First-principles data

F5OV2 (C2) (-3.6% equibiaxial strain in (001)) was studied in SevenNet-l3i5 (machine-learned potential), where its cell volume per atom equals 13.1 A^3/atom.
Ba2P3Pd2Pt2 (I-4m2) was studied in rev-vdW-DF2, where its cell volume per atom equals 20.2 A^3/atom.
CdMnSe2 (R3m) was studied in rSCAN (remark: not the ground state), where its cell volume per atom equals 27.3 A^3/atom.
Within HSEsol+SOC, Ag3Ba2NiSi2 (P3m1) is found to have a cell volume per atom of 23.2 A^3/atom.
Within rev-vdW-DF2, BN2Sc (P3m1) is found to have a cell volume per atom of 9.6 A^3/atom.
Hf5TiRh4 (P4/mmm) was studied in PBEsol, where its cell volume per atom equals 17.1 A^3/atom.
N4Nb2TaV (Pmm2) (under 9 GPa pressure) was studied in WC, where its cell volume per atom equals 10.0 A^3/atom.
CsHSb (C2/m) was studied in HSE06, where its cell volume per atom equals 36.0 A^3/atom.
Within r2SCAN, F6NbZn (Fm-3m) is found to have a cell volume per atom of 15.9 A^3/atom.
Within r2SCAN, InAl5As5Sb (Cm) (-0.8% uniaxial strain along [010]) is found to have a cell volume per atom of 24.7 A^3/atom.
ScNi2Zn (P4/mmm) was studied in PBEsol, where its cell volume per atom equals 13.3 A^3/atom.
Within PET-OMat-S (machine-learned potential), GeHgPb2Te4 (Cmmm) is found to have a cell volume per atom of 32.2 A^3/atom.